Simulation summary

At the r2SCAN meta-GGA level, K4HgP2 in R-3m (+0.5% biaxial strain in the (11-20) plane) shows an average electron effective mass of 0.31 m0.
At the r2SCAN meta-GGA level, monoclinic CaAg<sub>2</sub>GeS<sub>3</sub>Se in P2<sub>1</sub> shows an average electron effective mass of 0.53 m0.
According to MGGAC, trigonal Li<sub>2</sub>SiTe<sub>3</sub> in P31m has an average electron effective mass of 0.23 m0.
At the HSE06+D3 level, rhombohedral carbon dioxide in R-3m shows an average electron effective mass of 0.76 m0.